First-principles data

| crystal | space group | system | theory | thermopower S with 1e+18 carriers/cm³ at 900 K [μV/K] | thermopower S with 1e+19 carriers/cm³ at 900 K [μV/K] | thermopower S with 1e+20 carriers/cm³ at 900 K [μV/K] | thermopower S with 1e+21 carriers/cm³ at 900 K [μV/K] |
|---|---|---|---|---|---|---|---|
| Pd(SO4)2 | C2/m | free carriers (electrons) | HSE06 + SOC | -784 | -585 | -388 | -194 |